Calculated properties

When HfAu5Zn4 (P4/mmm) is calculated with BEEF-vdW, the mean density of states in a window of roughly ±0.4 eV centred on EF is 0.393 states/eV per atom.
We ran vdW-DF-C09 on La4AlIn3O4 (I4mm) and found that its mean density of states in a window of roughly ±0.4 eV centred on EF is 0.440 states/eV per atom.
We ran r2SCAN meta-GGA on V5P3 (P63/mcm) and found that its mean density of states in a window of roughly ±0.4 eV centred on EF is 0.823 states/eV per atom.
When Mg5Rh4Ga2 (P-1) is calculated with DFT (PBEsol), the mean density of states in a window of roughly ±0.4 eV centred on EF is 0.273 states/eV per atom, the VRH shear modulus G is 42.93 GPa, the Hill Young's modulus EH is 113.7 GPa, the Hill-averaged Poisson ratio is 0.324, the longitudinal wave speed cL in a polycrystal is 5.092 km/s and the transverse sound velocity vt of the polycrystalline aggregate is 2.598 km/s.
When Ca4AuAg2 (R-3m) is calculated with HSE06 hybrid DFT, the mean density of states in a window of roughly ±0.4 eV centred on EF is 0.584 states/eV per atom.
We ran HSE06 hybrid DFT on CrRh (P4/mmm) and found that its mean density of states in a window of roughly ±0.4 eV centred on EF is 0.528 states/eV per atom.
When Hf5TiSi4 (P4/m) is calculated with r2SCAN meta-GGA, the mean density of states in a window of roughly ±0.4 eV centred on EF is 0.666 states/eV per atom and the ΔE_mix vs. P4/mbm Hf3Si2 and P4/mbm Ti3Si2 is -0.688 meV/atom.
When a neutral La-on-Co antisite in CaLaCo4P4 (P4/mmm) (40-atom cell) is calculated with HSE06 hybrid DFT, the mean density of states in a window of roughly ±0.4 eV centred on EF is 0.291 states/eV per atom, the spin polarisation of the electronic states near the Fermi level is 6.21 %, the total spin magnetic moment of the cell is 15.69 μ_B and the maximum local spin moment is 1.483 μ_B.
When a Fe-for-Ni substitution (FeNi) in nickel monogermanide (NiGe) (P4/nmm) (substituted fraction x = 1/16) is calculated with r2SCAN meta-GGA, the mean density of states in a window of roughly ±0.4 eV centred on EF is 0.277 states/eV per atom.
When a neutral Mg vacancy (VMg) in MgPt3 (I4/mmm) (32-atom simulation cell) is calculated with DFT-LDA, the mean density of states in a window of roughly ±0.4 eV centred on EF is 0.754 states/eV per atom.
When an Au-for-Fe substitution (AuFe) in FeNi5 (Amm2) (substituted fraction x = 1/6) is calculated with DFT (PBEsol), the mean density of states in a window of roughly ±0.4 eV centred on EF is 1.238 states/eV per atom, the spin polarisation of the electronic states near the Fermi level is -60.72 %, the total spin magnetic moment of the cell is 31.85 μ_B and the maximum local spin moment is 2.686 μ_B.
When ZrCo4Pd (F-43m) is calculated with r2SCAN meta-GGA, the mean density of states in a window of roughly ±0.4 eV centred on EF is 1.023 states/eV per atom, the spin polarisation of the electronic states near the Fermi level is -63.05 % and the maximum local spin moment is 1.819 μ_B.
When Pb substituting for Mg (13-fold site) in Mg6PtGa2 (P31m) (1 in 36) is calculated with rev-vdW-DF2, the mean density of states in a window of roughly ±0.4 eV centred on EF is 0.343 states/eV per atom.
We ran r2SCAN meta-GGA on a neutral Si vacancy (VSi) in Ti2WSi2 (P4/mbm) (30-atom simulation cell) and found that its mean density of states in a window of roughly ±0.4 eV centred on EF is 0.454 states/eV per atom.
When MgLa2Al7 (P-4m2) is calculated with DFT (PBEsol), the mean density of states in a window of roughly ±0.4 eV centred on EF is 0.462 states/eV per atom.
We ran optB88-vdW on neutral B at an interstitial site (B_i) in Ta5NbC6 (P-3m1) (48-atom simulation cell) and found that its mean density of states in a window of roughly ±0.4 eV centred on EF is 0.308 states/eV per atom.
When neutral antisite Mg on the Ta sublattice (MgTa) in Mg3TaIr4 (P4/mmm) (32-atom simulation cell) is calculated with DFT-LDA, the mean density of states in a window of roughly ±0.4 eV centred on EF is 0.377 states/eV per atom.
We ran DFT (PBEsol) on GeSi11C2 (Cm) and found that its mean density of states in a window of roughly ±0.4 eV centred on EF is 0.080 states/eV per atom.
When a Sn-for-Ge substitution (SnGe) in Ba4Zn3Ge (Pmm2) (substituted fraction x = 1/4) is calculated with r2SCAN meta-GGA, the mean density of states in a window of roughly ±0.4 eV centred on EF is 0.861 states/eV per atom.
When Mn5Si3-type Zr5Si3 (P63/mcm) is calculated with optB88-vdW, the mean density of states in a window of roughly ±0.4 eV centred on EF is 0.531 states/eV per atom.
We ran DFT-LDA on Fe5CoNi2 (P2/m) (far configuration) and found that its mean density of states in a window of roughly ±0.4 eV centred on EF is 0.910 states/eV per atom, its spin polarisation of the electronic states near the Fermi level is -59.97 %, its total spin magnetic moment of the cell is 32.94 μ_B and its maximum local spin moment is 2.738 μ_B.
We ran DFT (PBEsol) on a neutral Si vacancy (VSi) (site 6 of 8) in HfZrTi2Si8 (Pm) (24-atom simulation cell) and found that its mean density of states in a window of roughly ±0.4 eV centred on EF is 0.317 states/eV per atom.
When a neutral Pd vacancy (VPd) (site 2 of 4) in MoPd9Ag2 (P4/mmm) (24-atom simulation cell) is calculated with HSE12s, the mean density of states in a window of roughly ±0.4 eV centred on EF is 0.573 states/eV per atom.
We ran DFT-LDA on a P-for-O substitution (PO) in Zr6NO (P-31c) (substituted fraction x = 1/4) and found that its mean density of states in a window of roughly ±0.4 eV centred on EF is 0.732 states/eV per atom.